Simulation summary

| Formula | Space group | Method | net spin moment [μ_B/atom] |
|---|---|---|---|
| Cd1 F6 Sn1 | P4_2/n, no. 86 | r²SCAN+rVV10 | 0.00 |
| Ac1 Al2 | I4_1/amd, no. 141 | DFT (r2SCAN) | 0.00 |